Compound & Space group & System & Functional & Remark & Result \\
\hline
V$_2$N & #162 & Ru substitutional on vanadium & PBEsol on r2SCAN geometries & not checked against measurements & heat of solution of ruthenium (references: bulk Ru and bulk V) 2.06 eV \\
reaction Ru(acac)(CO)2* → Ru(acac)(CO)* + CO* on Ru(10-11) & - & acac: acetylacetonate & rev-vdW-DF2 & this method puts whole depositions too far uphill & reaction energy E$_{rxn}$, non-interacting separate adsorbates -0.48 eV \\
oxygen interstitial defect in amorphous In-Ga-Zn oxide of metal composition In:Ga:Zn = 2:1:1 & - & at a site where it rests at charge 0 as a peroxide ion, with O bonded to In at 2.25 Å, In at 2.30 Å, In at 2.63 Å, and O bonded to In at 2.18 Å, In at 2.29 Å, In at 2.30 Å & HSE06 (relaxed in HSE06) & a learned potential made the glass; not checked against measurements, and a related check on crystals missed; the RPA puts such levels lower in energy; one site in one model; includes a lasting rearrangement of the glass & (0/-2) charge transition level below the CBM 1.06 eV \\
P replacing Al at the (211) twin in θ CuAl$_2$ & - & 1 solute atom per 0.74 nm² & DFT (PBEsol) & not checked against measurements; a lower, rearranged form isn't counted & solute-induced change in the work of separation per solute atom in the Rice-Wang model, lowest-energy site on either fracture surface (negative = embrittling) -0.38 eV \\